Simulation summary

H_i in amorphous InGaZnO₄ with a low mass density of 5.24 g/cm³, Fermi level at the conduction band edge, relative to ½H₂ / HSE06 (relaxed in HSE06) (remark: a learned potential made the glass; the activation energy is too high, to judge by measurements) / SD over samples of E_f,min + Em,LR, q = +1: 0.16 eV